PBEsol predicts that hexagonal Sc5In in P-62m, hexagonal has an electrical resistivity at 300 K of 128 uOhm cm.

PBEsol gives trigonal Sc4Ga2CN in P-3m1, trigonal an electrical resistivity at 300 K of 93 uOhm cm.